{"compound": "periclase (MgO)", "system": "Mn_Mg, charge 0, spin 5/2, about Oh symmetry, nucleus: Mg with 6 O at 2.06 to 2.11 Å, 4.22 Å from the atom with the most spin, mean of 6 alike", "method": "HSE06", "²⁵Mg quadrupolar coupling constant C_Q [MHz]": -1.89, "η_Q": 0.00, "spin density integrated over the atom's Voronoi cell [electrons]": 0.004, "l = 0 projected spin population in the atom's PAW sphere [electrons]": 0.001, "integrated p spin density inside the atomic PAW sphere [electrons]": 0.001}